Computed values

CaGeN [P4/nmm, No. 129], uniaxially strained by +2% along [001] by HISS (remark: without LO-TO splitting) -> highest-frequency Γ mode without LO–TO splitting 760 cm⁻¹